{"compound": "Bi₂GeTe₄", "space_group": "R3m", "method": "DFT-r2SCAN", "e-ph coupling parameter for 0.05 doped holes per atom using the r²SCAN functional": 0.282, "logarithmic average frequency of the Eliashberg function α²F(ω) from r2SCAN with 0.05 doped holes per atom [meV]": 8.1, "superconducting critical temperature T_c at a hole doping of 0.05 per atom (anisotropic theory, r2SCAN) [K]": 0.0, "r2SCAN-calculated critical temperature for superconductivity at a hole doping level of 0.05 per atom [K]": 0.0}
{"compound": "Li2CdSnS4", "space_group": "Pmn21", "method": "DFT-r2SCAN", "e-ph coupling parameter for 0.05 doped holes per atom using the r²SCAN functional": 0.319, "logarithmic average frequency of the Eliashberg function α²F(ω) from r2SCAN with 0.05 doped holes per atom [meV]": 9.5, "superconducting critical temperature T_c at a hole doping of 0.05 per atom (anisotropic theory, r2SCAN) [K]": 0.0, "r2SCAN-calculated critical temperature for superconductivity at a hole doping level of 0.05 per atom [K]": 0.0}
{"compound": "TbScS3", "space_group": "Pnma", "method": "DFT-r2SCAN", "e-ph coupling parameter for 0.05 doped holes per atom using the r²SCAN functional": 0.30, "logarithmic average frequency of the Eliashberg function α²F(ω) from r2SCAN with 0.05 doped holes per atom [meV]": 13.2, "superconducting critical temperature T_c at a hole doping of 0.05 per atom (anisotropic theory, r2SCAN) [K]": 0.2, "r2SCAN-calculated critical temperature for superconductivity at a hole doping level of 0.05 per atom [K]": 0.0}
{"compound": "Ca₃Ac₂Si₄ (calcium actinium silicide)", "space_group": "P2₁/c", "method": "DFT-r2SCAN", "e-ph coupling parameter for 0.05 doped holes per atom using the r²SCAN functional": 0.36, "logarithmic average frequency of the Eliashberg function α²F(ω) from r2SCAN with 0.05 doped holes per atom [meV]": 16.0, "superconducting critical temperature T_c at a hole doping of 0.05 per atom (anisotropic theory, r2SCAN) [K]": 0.4, "r2SCAN-calculated critical temperature for superconductivity at a hole doping level of 0.05 per atom [K]": 0.3}
{"compound": "Ba₂Cu₂ZrS₅ (barium copper zirconium sulfide)", "space_group": "C2/m", "method": "DFT-r2SCAN", "e-ph coupling parameter for 0.05 doped holes per atom using the r²SCAN functional": 0.232, "logarithmic average frequency of the Eliashberg function α²F(ω) from r2SCAN with 0.05 doped holes per atom [meV]": 13.2, "superconducting critical temperature T_c at a hole doping of 0.05 per atom (anisotropic theory, r2SCAN) [K]": 0.0, "r2SCAN-calculated critical temperature for superconductivity at a hole doping level of 0.05 per atom [K]": 0.0}
{"compound": "defect chalcopyrite ZnIn₂Se₄", "method": "DFT-r2SCAN", "e-ph coupling parameter for 0.05 doped holes per atom using the r²SCAN functional": 0.208, "logarithmic average frequency of the Eliashberg function α²F(ω) from r2SCAN with 0.05 doped holes per atom [meV]": 8.5, "superconducting critical temperature T_c at a hole doping of 0.05 per atom (anisotropic theory, r2SCAN) [K]": 0.0, "r2SCAN-calculated critical temperature for superconductivity at a hole doping level of 0.05 per atom [K]": 0.0}
{"compound": "Ag₂HgGeTe₃Se", "space_group": "Cm", "method": "DFT-r2SCAN", "e-ph coupling parameter for 0.05 doped holes per atom using the r²SCAN functional": 0.404, "logarithmic average frequency of the Eliashberg function α²F(ω) from r2SCAN with 0.05 doped holes per atom [meV]": 4.6, "superconducting critical temperature T_c at a hole doping of 0.05 per atom (anisotropic theory, r2SCAN) [K]": 0.2, "r2SCAN-calculated critical temperature for superconductivity at a hole doping level of 0.05 per atom [K]": 0.2}
{"compound": "InSbTe3", "space_group": "R3m", "method": "DFT-r2SCAN", "e-ph coupling parameter for 0.05 doped holes per atom using the r²SCAN functional": 0.307, "logarithmic average frequency of the Eliashberg function α²F(ω) from r2SCAN with 0.05 doped holes per atom [meV]": 6.3, "superconducting critical temperature T_c at a hole doping of 0.05 per atom (anisotropic theory, r2SCAN) [K]": 0.0, "r2SCAN-calculated critical temperature for superconductivity at a hole doping level of 0.05 per atom [K]": 0.0}
{"compound": "beta-CuSCN", "space_group": "P6₃mc", "method": "DFT-r2SCAN", "e-ph coupling parameter for 0.05 doped holes per atom using the r²SCAN functional": 0.097, "logarithmic average frequency of the Eliashberg function α²F(ω) from r2SCAN with 0.05 doped holes per atom [meV]": 14.1, "superconducting critical temperature T_c at a hole doping of 0.05 per atom (anisotropic theory, r2SCAN) [K]": 0.0, "r2SCAN-calculated critical temperature for superconductivity at a hole doping level of 0.05 per atom [K]": 0.0}
{"compound": "ZrAsH", "space_group": "P6̄m2", "method": "DFT-r2SCAN", "e-ph coupling parameter for 0.05 doped holes per atom using the r²SCAN functional": 0.326, "logarithmic average frequency of the Eliashberg function α²F(ω) from r2SCAN with 0.05 doped holes per atom [meV]": 27.4, "superconducting critical temperature T_c at a hole doping of 0.05 per atom (anisotropic theory, r2SCAN) [K]": 0.4, "r2SCAN-calculated critical temperature for superconductivity at a hole doping level of 0.05 per atom [K]": 0.3}